DFT results

Th₂Hg₃Sn₃ (Pmmm) | r2SCAN | nearest neighbours (Hg–Hg): 3.24 Å | nearest neighbours (Hg–Sn): 3.27 Å | nearest neighbours (Th–Sn): 3.27 Å
C₇H₄BClF₃KO (P2₁/c) | r2SCAN+rVV10 | nearest neighbours (H–C): 1.08 Å | nearest neighbours (C–O): 1.23 Å | nearest neighbours (C–C): 1.38 Å | nearest neighbours (B–F): 1.41 Å | nearest neighbours (C–Cl): 1.73 Å | nearest neighbours (K–F): 2.58 Å
CaRhIr₂Ga₄ (R-3m) | r2SCAN | nearest neighbours (Ir–Ga): 2.53 Å | nearest neighbours (Rh–Ga): 2.54 Å | nearest neighbours (Ca–Ga): 3.04 Å
ScNiIn (P-62m) | r2SCAN | nearest neighbours (Ni–In): 2.60 Å | nearest neighbours (Sc–Ni): 2.81 Å